DFT results

At the HSE06 with spin–orbit coupling level, ZnCaSrAsP (space group Cmc2₁, no. 36) shows a carrier concentration n = p in the undoped material at 600 K of 4.1e+13 per cm³. At the r²SCAN with spin–orbit coupling level, ZnCoSrGe₂ (space group I4̄m2, no. 119) shows a magnetocrystalline anisotropy energy per unit volume of 0.23 MJ/m³ and a magnetocrystalline anisotropy energy of 0.14 meV per magnetic atom. According to DFT-r2SCAN, recoil-free γ-ray resonance absorption by iridium-193 in IrNbGe (space group Pnma, no. 62) has a quadrupole splitting ΔE_Q of Ir of 0.42 mm/s, an electric field gradient V_zz at Ir of 2.57 ×10²¹ V/m² and an EFG asymmetry parameter η at the Ir site of 0.66. According to r²SCAN with spin–orbit coupling, Fe₃ScGe₂ (space group P6/mmm, no. 191) has a magnetocrystalline anisotropy energy per unit volume of -1.70 MJ/m³ and a magnetocrystalline anisotropy energy of -0.31 meV per magnetic atom. At the DFT-r2SCAN level, PtIrMgB (space group Amm2, no. 38) shows an Ir NQCC (absolute value) of 286 MHz, a highest ν_NQR(Ir) of 153 MHz, an electric field gradient V_zz at Pt of -15.4 ×10²¹ V/m², an EFG asymmetry parameter η at the Pt site of 0.05 and an electric field gradient V_zz at B of -0.16 ×10²¹ V/m². At the DFT-r2SCAN level, a neutral Ge vacancy in BaAg2GeS4 (space group I-42m) (Ge-rich) shows a formation energy of 3.71 eV. At the DFT-r2SCAN level, La2Pd2Au (space group Cmmm) shows an electric field gradient V_zz at Au of -29.5 ×10²¹ V/m², an EFG asymmetry parameter η at the Au site of 0.08, an Au NQCC (absolute value) of 390 MHz and a highest ν_NQR(Au) of 195 MHz. At the r²SCAN with HSE06 band edges level, a Te dopant on a Sb site in BaSbO₂Cl (space group Cmcm, no. 63) (remark: further charges may be stable) shows a PL FWHM (300 K, hole capture, initial charge -1) of 0.72 eV. At the DFT-r2SCAN level, recoil-free γ-ray resonance absorption by osmium-189 in OsInBaO₆ (space group P312, no. 149) shows a quadrupole coupling eQV_zz at the Os site of -27.99 mm/s, an electric field gradient V_zz at Os of -39.3 ×10²¹ V/m² and an EFG asymmetry parameter η at the Os site of 0.21. At the DFT-r2SCAN level, La₄GeBi₂ (space group I4̄2d, no. 122) shows a Weiss temperature θ_W of 215 K. At the r²SCAN with HSE06 band edges level, a Si antisite on the Nb site in K₄Nb₈SiO₃₄P₄ (space group P4̄m2, no. 115) (most favourable growth environment for this defect, position 4i, (x, y, z) = (0.32, 0.32, 0.5)) (remark: By its imaginary polar vibration the perfect crystal would distort at 0 K, and these numbers are for the undistorted form) shows an E_f(q = -1, E_F = E_VBM) of 2.92 eV. According to r²SCAN with spin–orbit coupling, GaFe₈Hf₃ (space group R3m, no. 160) has a magnetocrystalline anisotropy energy per unit volume of -0.41 MJ/m³ and a magnetocrystalline anisotropy energy of -0.053 meV per magnetic atom.